DFT results

When In5Ga3Te4Se4 (P3m1) (at 2 GPa) is calculated with B1WC, the calculated band gap is 0.61 eV.

When AlMgBr₆ (Fm3̄m) is calculated with DFT-PBEsol, the calculated band gap is 0.00 eV.

When Ga₃Co₂Mg₂ (C2/m) ((001) biaxial strain, ε = +2%) is calculated with PBEsol+DMFT, the calculated band gap is 0.00 eV.

We ran SCAN0 on C24H28N2O4 (C2/c) (at 3 GPa) and found that its calculated band gap is 2.90 eV.

We ran DFT (LDA) on CoIrMn₆ (P4/mmm) and found that its calculated band gap is 0.00 eV.

When MnMgSe₂ (P4̄m2) ((001) biaxial strain, ε = +1%) is calculated with GW (G0W0 from r²SCAN), the calculated band gap is 2.73 eV.

We ran r²SCAN+D3(BJ) on CH8AsN3O4 (P21/c) (at 2 GPa) and found that its calculated band gap is 4.62 eV.

We ran DFT-PBEsol on InSc₂CSn (P4/mmm) (same cell size and shape as AgSc₂CSn) and found that its calculated band gap is 0.00 eV.